{"compound": "W8Pt", "space_group": "I4/mmm", "system": "at 4 GPa", "method": "LAK", "N(E) within ~0.2 eV of E_F [states/eV per atom]": 0.680}
{"compound": "Co4Ni", "space_group": "Immm", "system": "-0.8% biaxial strain in the (100) plane", "method": "BEEF-vdW", "net magnetic moment μ [μ_B/atom]": 1.46}